RhLaTe (P63mc)
functional: r2SCANh
magnetization M: 0.00 μB/atom

MgK4Sb2 (R-3m)
functional: HSE
atomic volume: 46.0 Å^3/atom